Simulation summary

RPBE on r²SCAN geometries run on NbSi2 (P6222), Ni migration by the vacancy mechanism, on Si's site, paired with a vacancy of Si (remark: the same calculation in r2SCAN missed its lab check) finished: activation energy of diffusion at a fixed vacancy concentration = 0.72 eV
PBEsol on r²SCAN geometries run on AlMo3 (Pm-3n), silver diffusion by exchange with a vacancy, occupying the Mo lattice site, associated with a missing Mo atom (remark: the same calculation in r2SCAN missed its lab check; an upper bound) finished: activation energy of diffusion at a fixed vacancy concentration = 2.34 eV
PBEsol on r²SCAN geometries run on Ni3Si (Pm-3m), cadmium diffusion by exchange with a vacancy, occupying the Ni lattice site, associated with a missing Ni atom (remark: the same calculation in r2SCAN missed its lab check; an upper bound) finished: activation energy of diffusion at a fixed vacancy concentration = 0.82 eV
optB86b-vdW on r²SCAN geometries run on RuSi (Pm-3m), copper diffusion by exchange with a vacancy, occupying the Ru lattice site, associated with a missing Ru atom (remark: the same calculation in r2SCAN missed its lab check; an upper bound) finished: activation energy of diffusion at a fixed vacancy concentration = 3.30 eV